Compound & Symmetry & System & Theory & Remark & Result \\
\hline
K2 O6 Ti3 & P21/m, #11 & - & r2SCAN & - & density 3.64 g/cm³; energy above competing phases 58 meV/atom; cohesive energy 5.82 eV/atom \\
Br2 Cl14 Cs1 Mg5 Rb5 & Cmc21, #36 & - & r2SCAN+rVV10 & - & density 3.01 g/cm³; energy above competing phases 8 meV/atom; cohesive energy 3.55 eV/atom \\
rock-salt RbI & - & - & r2SCAN+rVV10 & - & magnetic moment 0.0 μB per atom \\
Bi1 Li1 Sr2 Te1 & P63/mmc, #194 & - & r2SCAN+rVV10 & - & formation energy -1.4 eV per atom \\
Ba3 Ga3 Ir2 & Cmcm, #63 & - & r2SCAN & - & magnetic moment 0.0 μB per atom \\
Ni4 O16 Ta1 W3 & P2, #3 & - & r2SCAN & - & formation energy -2.0 eV per atom \\
O3 Si1 V1 & C2/c, #15 & - & r2SCAN+U & - & density 4.01 g/cm³; energy above competing phases 19 meV/atom \\
Al7 Ti8 W17 & Fm-3m, #225 & (311) surface & r2SCAN & - & surface energy 2.8 J/m² \\
Ag1 Cu1 Na2 Pd1 Pt1 & P21/m, #11 & (010) surface & r2SCAN & on (010), O next to Ag and Na, H to Cu, Pd and Pt & energy of H2O's fragments side by side in r2SCAN -0.90 eV \\
Mg4 O48 P16 Ti1 V3 & P-1, #2 & - & r2SCAN+U & the magnetic order is undecided & magnetic moment 0.2 μB per atom \\
O3 Pb1 Sn1 & R-3, #148 & - & HSE06 & - & complexity factor of the electrons in HSE06 11.1; electron mass in HSE06, in the lightest direction 1.10 mₑ; electron mass in HSE06, in the heaviest direction 1.40 mₑ; least vertical distance from the electrons' band to the next, near its edge, in HSE06 0.41 eV; assured complexity factor of the electrons in HSE06 6; assured density-of-states mass of the electrons in HSE06 3.70 mₑ \\
MgFe2O3 & C2/c & gap: HSE06, wavelength: 589, thickness: 500 & r2SCAN+U with independent particles and HSE06's gap & - & spread of the onset of absorption between polarisations 0.11 eV; absorption coefficient at 589 nm 0.00 per μm; limiting solar efficiency of a film 500 nm thick 1.2 %; electronic permittivity by independent particles 4.15 \\
Ge2 Mo1 N4 & Imma, #74 & - & r2SCAN & - & magnetic moment 0.0 μB per atom \\
Cu1 Fe4 Li1 O8 & P43212, #96 & - & r2SCAN+U & - & theoretical least direct gap 1.29 eV \\
O5 Si1 Sr3 & P4/ncc, #130 & - & r2SCAN+rVV10 & - & formation energy -3.3 eV per atom \\
ScFe4B & P6/mmm & - & r2SCAN & - & magnetic moment 1.4 μB per atom \\
Ca4Ti3O10 & Pbca & (001) surface, slab: large & the study of adsorption in HSE06+D4 (starting from r2SCAN's structures) & - & adsorption energy of OH by HSE06+D4 1.39 eV \\
Ag1 Mn1 Pd14 S16 & C2, #5 & - & r2SCAN & - & volume 18 Å³ per atom \\
Be1 Te1 & Pnnm, #58 & - & r2SCAN+rVV10 & - & formation energy -0.4 eV per atom \\
Al4 Ga2 O9 & C2/c, #15 & - & HSE06 & - & magnetic moment 0.0 μB per atom \\
double perovskite Ca2AlTaO6 & - & (001) surface, against: SiC & band alignment (HSE06, as a correction to r2SCAN) & from the mean of two faces 1.8 eV apart; about 2.0 eV less on a face of like energy & barrier for electrons from cubic SiC by HSE06 3.75 eV \\
O12 V5 & C2, #5 & - & r2SCAN+U & - & density 2.87 g/cm³; energy above competing phases 29 meV/atom \\
ScTiPd2Sn2 & P-4m2 & neutral Ti vacancy, Ti-rich & LDA & - & formation energy 2.9 eV \\
Au1 Bi4 O28 Rh1 Sn6 Y4 & P2, #3 & - & r2SCANh & - & formation energy -2.0 eV per atom \\